According to r²SCAN, the (110) face of FeCo2 (No. 123) has an E_vac − EF of 4.87 eV. According to r2SCAN+rVV10, the (301) surface of Zr3BeP2 (Pnma) has an E_vac − EF of 3.59 eV. At the r²SCAN level, the (11-23) face of MgPd6Al8 (No. 148) shows an E_vac − EF of 4.26 eV. According to r²SCAN, the (031) face of Fe3C-type Pt3Si has an E_vac − EF of 5.31 eV. According to r²SCAN, the (221) surface of TaZn3 (Pm-3m) has an E_vac − EF of 4.25 eV. Experimentally, RuO2 (P42/mnm) has a work function of 5.1 eV. According to r²SCAN, the (100) face of rutile-type RuO2 has an E_vac − EF of 5.94 eV. According to r2SCAN+U+rVV10, the (001) face of scheelite-type EuMoO4 has an E_vac − EF of 4.12 eV. At the r²SCAN level, the (101) surface of Pd6B (C2/c) shows an E_vac − EF of 5.05 eV.